Calculated properties

free-standing (010) slab of polar orthorhombic (Pca21) HfO2 with 6 cation layers, polar c axis, 1 × (3 O → 2 N) per 26 Å² cell on each surface
functional: r²SCAN+rVV10
remark: not checked against measurements
mean cation–anion bond length in cation layer 1 (numbered from the surface, average of the two faces): 2.070 Å
mean cation–anion bond length in cation layer 2 (numbered from the surface, average of the two faces): 2.113 Å
mean cation–anion bond length in cation layer 3 (numbered from the surface, average of the two faces): 2.133 Å

free-standing (110) slab of tetragonal (P42/nmc) ZrO2 with 6 cation layers, indexed with a = 3.6 Å, b = 3.6 Å, c = 5.2 Å, coverage of 2 NH3 per 26 Å² on each surface
functional: r²SCAN+rVV10
remark: not checked against measurements; it may have no barrier to the lower form; only metastable
mean cation–anion bond length in cation layer 1 (numbered from the surface, average of the two faces): 2.161 Å
mean cation–anion bond length in cation layer 2 (numbered from the surface, average of the two faces): 2.139 Å
mean cation–anion bond length in cation layer 3 (numbered from the surface, average of the two faces): 2.156 Å

free-standing (101) slab of polar orthorhombic (Pca21) Hf0.5Zr0.5O2 with 6 cation layers, P ∥ c, alt. Hf/Zr planes, F⁻ ads. on (+) face, O swapped for F on (−) face, 1 each per 37 Å²
functional: r²SCAN+rVV10
remark: not checked against measurements
average nearest-neighbour bond length in cation plane 1 starting from the polarisation's positive face: 2.054 Å
average nearest-neighbour bond length in cation plane 2 starting from the polarisation's positive face: 2.146 Å
average nearest-neighbour bond length in cation plane 3 starting from the polarisation's positive face: 2.139 Å
average nearest-neighbour bond length in cation plane 4 starting from the polarisation's positive face: 2.141 Å
average nearest-neighbour bond length in cation plane 5 starting from the polarisation's positive face: 2.138 Å
average nearest-neighbour bond length in cation plane 6 starting from the polarisation's positive face: 2.054 Å